Q: What does HSE06+D3 give for BiSb3S6 (P21/m, #11)?
A: The net moment is 0.0 μB/atom.